Simulation summary

GW (G0W0 from r2SCAN) run on Ge2SeTe, sheet, -0.75% biaxial strain in its plane finished: calculated direct band gap = 0.974 eV
rSCAN run on AgGaMgSe3 in No. 8 finished: calculated direct band gap = 0.758 eV
HSE06+D3(BJ) run on BrHIY in No. 164 finished: calculated direct band gap = 4.185 eV, directional harmonic mean hole mass ⟨1/mh*⟩⁻¹ = 1.319 mₑ
B1WC run on GaNbO4 in No. 12 finished: calculated direct band gap = 5.305 eV